trigonal Mo3VSe3Te5 (space group P3m1) | rev-vdW-DF2 | enthalpy of formation: -0.41 eV per atom
rhombohedral K2MnGeF6 (space group R-3) | r2SCAN (remark: doubtful: two programs disagree under PBEsol) | CBM effective mass: 0.97 m_e
tetragonal Y2BiO2 (space group I4/mmm), uniaxial strain ∥ [100]: +1.2% | LDA | calculated bandgap energy: 0.00 eV [lab value: unstrained Y2BiO2 (I4/mmm): band gap 0 eV (a metal, no gap)]
tetragonal Mo8Co (space group I4/mmm) | SevenNet-0 (machine-learned potential) | enthalpy of formation: -0.01 eV per atom
Ru6CoAg (space group Pm-3) | PBEsol | DOS within ~0.2 eV of EF: 1.283 states/eV per atom | spin polarization near the Fermi level: 7.50 % | maximum spin magnetic moment on a single atom: 1.299 μ_B
trigonal LiRhSe2 (space group P-3m1) | rMGGAC | CBM effective mass: 0.56 m_e
CaN6 (space group Fddd), -2.4% biaxial strain in the (100) plane | LMBJ | CBM effective mass: 1.10 m_e
Mg3Co4Ga (space group P4/mmm), on the lattice of Mg3Rh4Ga | LDA | calculated bandgap energy: 0.00 eV
monoclinic Zn2P2O7 (space group P21/c) | PET-OMat-S (machine-learned potential) | bulk modulus B: 71 GPa
GaAlNBi (space group Pmn21) | GAM | DOS within ~0.2 eV of EF: 0.290 states/eV per atom
tetragonal Ti3Co2Cu2 (space group I4/mmm), at p = 3 GPa | r2SCAN | V/N: 13.2 Å³/atom
monoclinic Ta8Nb3 (space group C2/m), at p = 1.5 GPa | r2SCAN | lattice parameter a: 15.50 Å | unit-cell edge length b: 4.650 Å | c lattice constant: 5.475 Å | density ρ: 14.53 g/cm³ | average distance from each atom to its closest neighbor: 2.831 Å | min. Nb–1NN distance: 2.815 Å